[HSE06 hybrid DFT] In4AlP2Sb3 (C2), (100) surface, 14.6 Å film: E_vac − E_VBM = 4.50 eV
[HSE06+D3] BiSb3Se4Te2 (Cm), sheet, 2 layers (remark: doubtful): E_vac − E_VBM = 5.72 eV